First-principles data

Crystal; Space group; Case; Method; Remark; Average distance between As and its 3 nearest neighbours [Å]; Average distance between Bi and its 3 nearest neighbours [Å]
AsBiFe2NSr2; Cm; SL with (m, n) = (1, 1); PBEsol; "not the ground state; doubtful"; 2.371; 2.597